Calculations on a Zn_In center in 3R-silver indium oxide (1/7 substitution) with SCAN+rVV10 (remark: doubtful) yield a total magnetic moment per cell of 1 μB.
Calculations on Cr substituting for Sb in famatinite Cu3SbS4 (I-42m) (1 in 4) with HSE06 hybrid DFT yield a total magnetic moment per cell of 1.375 μB and a largest local magnetic moment (spin contribution) of 2.476 μB.